rhombohedral Ca2SeS (R-3m), at a temperature of 600 K; r²SCAN; phonon frequency below which 50% of the heat is carried for a grain size of 100 nm: 97 1/cm; phonon frequency below which 90% of the heat is carried for a grain size of 100 nm: 181 1/cm
LiNbF6 (R-3); r²SCAN; vib. free energy (50 K): 55 meV per atom; vib. free energy (100 K): 53 meV per atom; vib. free energy (200 K): 40 meV per atom; vib. free energy (298 K): 18 meV per atom; vib. free energy (600 K): -86 meV per atom; vib. free energy (1000 K): -280 meV per atom
Ho(SeO3)Cl (Pnma); HSE; electronic dielectric constant: 3.06; refractive index (RI): 1.75; optical anisotropy Δn: 0.090; sub-gap reflectivity R: 0.074; electronic polarisability: 10.7 Å³ per formula unit
monoclinic GeSiON2 (P2_1); r²SCAN; max. thickness-shear k²: 2.0 %; maximum clamped-film piezoelectric constant e_31,f: 0.37 C m⁻²; maximum piezoelectric energy-harvesting figure of merit (FOM): 2.6 GPa